Simulation summary

compound; space group; case; method; bulk modulus [GPa]; lab value
ordered Ta₀.₅Nb₀.₅Ru; P4/mmm; -; PET-OMat-S (machine-learned potential); 225; -
anatase HfO₂; I4₁/amd; -; PW91; 184; HfO2 (PbCl2 type, Pnma): bulk modulus = 340 GPa
NiAg₉; P6̄m2; -; MACE-MPA-0 (machine-learned potential); 85; -
LaYGa₂O₆; P4/mmm; -; DFT-PBEsol; 198; -
ordered Mg₀.₄Cd₀.₂Zn₀.₄O; R3m; -; MACE-MPA-0 (machine-learned potential); 108; -
Ru₂FeSn; Fm3̄m; -; DFT-r2SCAN; 218; -
AuGa2; Fm-3m; -; PET-MAD-S 1.6 (machine-learned potential); 88; -
simple cubic Bi; Pm-3m; at 0.5 GPa; DFT-PBE; 48; Bi (R-3m) at ambient pressure: bulk modulus = 31.5 GPa (300 K)